First-principles data

* CHOH adsorbed on Mo(110) precovered with 2.3 (Cp) per nm², 1.75 nm² cell: rev-vdW-DF2 (remark: this method missed its lab check on clean surfaces; an adsorbed state may be short-lived; the clean surface's cell may differ in width) change in adsorption energy relative to the clean surface (positive = weaker binding) -0.02 eV